First-principles data

Crystal, System, Theory, Remark, "ΔEB(O 1s, initial state) with respect to the pristine-film O average [eV]", "O 1s binding energy shift in the initial-state approximation, relative to the same atom without the defect [eV]"
amorphous InGaZnO_x (In/Ga/Zn molar ratio 3/1/1), "O atom (bonded to 4 In; 2.58 Å from the defect) at an O vacancy holding one H (charge +1; as H on metal; the missing O was bonded to 2 In, 1 Ga and 1 Zn; nearest metals Ga at 1.7 Å, In at 2.2 Å, In at 2.3 Å, Zn at 2.7 Å and Ga at 3.2 Å)", r²SCAN, "not checked against measurements; a learned potential made the glass; includes a lasting rearrangement of the glass; without the cell's charged background, about 0.2 eV higher per unit of positive charge; with the core hole its sign may differ", 0.48, 0.30
amorphous In-Ga-O with In:Ga = 3:1, "O atom (bonded to 3 In and 1 Ga; 3.50 Å from the defect) at an O vacancy (charge 0; the missing O was bonded to 3 In; nearest metals In at 1.6 Å, In at 2.2 Å, In at 2.6 Å, In at 2.8 Å and Ga at 3.0 Å)", r²SCAN, not checked against measurements; a learned potential made the glass; with the core hole its sign may differ, -0.11, 0.00